Computed values

Co2Ge2La in I4/mmm, (103) surface plane | DFT (r2SCAN) | surface energy per unit area 1.1 J/m2
CrFeO6Te in P42nm, (101) surface plane | r2SCAN+U | surface energy per unit area 1.5 J/m2
Au5GePd6 in Immm, (012) surface plane | DFT (r2SCAN) | surface energy per unit area 1.3 J/m2
orthorhombic perovskite lanthanum indate, (100) surface plane | DFT (r2SCAN) | surface energy per unit area 1.2 J/m2
Lu6Ni2Sn in Immm, (110) surface plane, spin-paired calculation | DFT (PBEsol) | surface energy per unit area 1.2 J/m2
CuLa3Se7Sn in P63, (10-11) surface plane | DFT (r2SCAN) | surface energy per unit area 0.6 J/m2
cementite (iron carbide) in Pnma, (111) surface plane | DFT (r2SCAN) | surface energy per unit area 2.2 J/m2
GePt3 in I4/mcm, (101) surface plane | DFT (r2SCAN) | surface energy per unit area 1.3 J/m2
BLiSi in P63mc, (11-20) surface plane | DFT (r2SCAN) | surface energy per unit area 1.5 J/m2
Li2SO4·H2O in P21, (10-2) surface | r2SCAN+rVV10 | surface energy per unit area 0.5 J/m2
Ga2O3 in Cc, (201) surface | DFT (r2SCAN) | surface energy per unit area 0.9 J/m2
CoTiO3 in R-3, (10-17) surface | DFT (r2SCAN) | surface energy per unit area 1.0 J/m2
Ti3Pd5 in P4/mmm, (001) surface | DFT (r2SCAN) | surface energy per unit area 1.9 J/m2
HfWO4 in C2/m, (31-1) surface | DFT (r2SCAN) | surface energy per unit area 1.4 J/m2
Mn3Co4Al in I4/mmm, (116) surface | DFT (r2SCAN) | surface energy per unit area 2.4 J/m2
ordered TeBrCl in P1, (011) surface plane | r2SCAN+rVV10 | surface energy per unit area 0.2 J/m2
TlAsO2 in Pbcm, (100) surface | DFT (r2SCAN) | surface energy per unit area 0.1 J/m2
hafnium carbodiimide in Pbcn, (001) surface plane | r2SCAN+rVV10 | surface energy per unit area 0.7 J/m2
CdIn2Nd in P4/mmm, (100) surface plane | DFT (r2SCAN) | surface energy per unit area 0.9 J/m2
CdMg2Te3 in Cc, (101) surface plane | DFT (r2SCAN) | surface energy per unit area 0.3 J/m2
montebrasite (AlHLiO5P), (1-20) surface plane | DFT (r2SCAN) | surface energy per unit area 1.0 J/m2
CsHO7S2 in P-1, (001) surface plane | r2SCAN+rVV10 | surface energy per unit area 0.2 J/m2
(HI)(I2) in P-1, (-211) surface | r2SCAN+rVV10 | surface energy per unit area 0.2 J/m2
HfCoGa2 in I4mm, (110) surface, no spin | DFT (r2SCAN) | surface energy per unit area 1.8 J/m2